## Al(CH3)3 adsorbed on Mo(110) precovered with 4.5 N(CH3)2 per nm², 1.12 nm² cell
rev-vdW-DF2 results
d(Al–C) in the adsorbate: 1.97 Å